{"formula": "NbRhAs2(001)", "sg": "Pnma, no. 62", "case": "12.7 Å thick layer", "xc": "DFT (r2SCAN)", "surface energy [J/m2]": 1.88}